We ran r2SCAN+rVV10 on the band of the Si-O stretch of OH bonded to Si (mixed with the bend of CH bonded to two C and Hf; the lower in wavenumber of 2 such; 2 modes per cell) at the reacting site after the step O-H* + HfCp(NMe2)3 → O-Hf(C5H5)(NMe2)2* + HNMe2 on Q³ α-cristobalite SiO₂(101) surface (4.9 SiOH nm⁻²) (A_cell = 1.6 nm²) (remark: such values missed their lab check in r2SCAN+rVV10; the product may have lower forms) and found that its harmonic wavenumber of the band's lowest mode is 906 cm-1, its harmonic wavenumber of the band's highest mode is 920 cm-1, its harmonic wavenumber (as seen by a field normal to the surface) is 920 cm-1 and its harmonic wavenumber (as seen by a field parallel to the surface) is 907 cm-1.